Simulation summary

Crystal	Symmetry	Functional	Permittivity at 633 nm (ε1)	Permittivity at 633 nm (ε2)
As2 Co1 Zr6	P$\bar{6}$2m	r²SCAN	1.1	20